At the PET-OMAD-S (machine-learned potential) level, Si7C (P-43m) shows a ΔE_mix vs. Fd3̄m C and Fd3̄m Si of 136.9 meV per atom.